Calculated properties

compound, space group, system, theory, result, lab value
ordered Ga0.75Al0.25As, P3m1, "(11-20)-oriented surface, 4.0 Å thick", HSE06@PBE, calculated VBM–CBM gap 2.55 eV, "Ga0.75Al0.25As (alloy, F-43m): band gap = 1.81 eV (film, 300 K, direct, reflectivity)"
WN, P3m1, "point defect Vac_N^×, biaxial ε_∥ = +1% on (0001), 36 atoms/cell", rev-vdW-DF2, electronic DOS in a window of about ±0.4 eV centered on the Fermi energy 0.467 states/eV per atom, -